{"compound": "α-quartz silica", "system": "complex formed by a H interstitial and N replacing O, charge -1, spin 1/2, about C1 symmetry, nucleus: O with 2 Si at 1.60 to 1.69 Å, 2.87 Å from the atom with the most spin", "method": "HSE06 hybrid DFT", "remark": "this charge is never the stable one", "isotropic ¹⁷O hyperfine coupling a [MHz]": -119, "axial ¹⁷O hyperfine coupling b (A∥ = a + 2b) [MHz]": -12.9, "quadrupole coupling eQVzz/h of ¹⁷O [MHz]": -4.67, "field-gradient asymmetry η": 0.60, "net spin on the atom (in its Voronoi cell) [electrons]": 0.098, "net s spin on the atom (in its PAW sphere) [electrons]": 0.013}
{"compound": "monoclinic hafnium oxide", "space_group": "P2_1/c", "system": "O self-interstitial, charge -1, spin 1/2, about C1 symmetry, nucleus: O with 3 Hf at 2.04 to 2.14 Å, 2.51 Å from the atom with the most spin", "method": "r2SCAN on HSE06 geometries", "remark": "this charge is never the stable one; in a test radical the isotropic part was over 25% off the all-electron value", "isotropic ¹⁷O hyperfine coupling a [MHz]": -10.6, "axial ¹⁷O hyperfine coupling b (A∥ = a + 2b) [MHz]": -6.91}
{"compound": "InGaZnO4", "space_group": "P2/m", "system": "Tc on Ga's site, Ga and Zn ordered in rows, charge +3, spin 1/2, about Cs symmetry, nucleus: O with 1 Tc at 1.76 Å, 1 Ga at 2.09 Å and 1 Zn at 2.23 Å, 1.76 Å from the atom with the most spin, mean of 2 alike", "method": "DD-PBE0 on HSE06 geometries", "isotropic ¹⁷O hyperfine coupling a [MHz]": -1.98, "axial ¹⁷O hyperfine coupling b (A∥ = a + 2b) [MHz]": -7.12, "quadrupole coupling eQVzz/h of ¹⁷O [MHz]": -3.26, "net spin on the atom (in its Voronoi cell) [electrons]": 0.022}
{"compound": "alpha-alumina", "space_group": "R-3c", "system": "oxygen divacancy, charge +1, spin 1/2, about Ci symmetry, nucleus: O with 4 Al at 1.86 to 1.99 Å, 1.94 Å from the atom with the most spin, mean of 2 alike", "method": "PBEsol on HSE06 geometries", "isotropic ¹⁷O hyperfine coupling a [MHz]": -10.1, "axial ¹⁷O hyperfine coupling b (A∥ = a + 2b) [MHz]": -3.05, "quadrupole coupling eQVzz/h of ¹⁷O [MHz]": 1.76, "net spin on the atom (in its Voronoi cell) [electrons]": 0.025}
{"compound": "alpha-quartz germanium dioxide", "system": "F replacing O, charge 0, spin 1/2, about C1 symmetry, nucleus: O with 2 Ge at 1.73 to 1.74 Å, 4.14 Å from the atom with the most spin", "method": "PBEsol on HSE06 geometries", "remark": "this charge is never the stable one", "isotropic ¹⁷O hyperfine coupling a [MHz]": -6.91, "axial ¹⁷O hyperfine coupling b (A∥ = a + 2b) [MHz]": -1.43, "quadrupole coupling eQVzz/h of ¹⁷O [MHz]": -6.96, "net spin on the atom (in its Voronoi cell) [electrons]": 0.009}
{"compound": "HZO", "space_group": "Pc", "system": "Cu replacing Hf, polar orthorhombic phase, Hf and Zr in alternate (001) planes, charge -2, spin 1/2, about C1 symmetry, nucleus: O with 2 Zr at 2.12 to 2.26 Å and 2 Hf at 2.13 to 2.25 Å, 4.45 Å from the atom with the most spin", "method": "PBEsol on HSE06 geometries", "isotropic ¹⁷O hyperfine coupling a [MHz]": -2.10, "axial ¹⁷O hyperfine coupling b (A∥ = a + 2b) [MHz]": -1.38, "quadrupole coupling eQVzz/h of ¹⁷O [MHz]": -1.47, "net spin on the atom (in its Voronoi cell) [electrons]": 0.008}
{"compound": "magnesium oxide", "system": "P replacing O, charge 0, spin 1/2, about D3d symmetry, nucleus: O with 6 Mg at 2.06 to 2.15 Å, 3.08 Å from the atom with the most spin, mean of 6 alike", "method": "PBEsol on HSE06 geometries", "isotropic ¹⁷O hyperfine coupling a [MHz]": 2.03, "axial ¹⁷O hyperfine coupling b (A∥ = a + 2b) [MHz]": -0.03, "quadrupole coupling eQVzz/h of ¹⁷O [MHz]": 1.15, "net spin on the atom (in its Voronoi cell) [electrons]": -0.002}